DFT-r2SCAN gives Tl5Se3 in R-3m a density of 8.43 g/cm³, a cohesive energy of 2.67 eV/atom and a states at Fermi level of 0.323 per eV per atom. As measured, Tl5Se3 (Cr5B3 type, P4/n) has a density of 9.26 g/cm³ (diffraction).
DFT-r2SCAN gives AuNH3Br in P2_1/m an electronic permittivity of 3.83.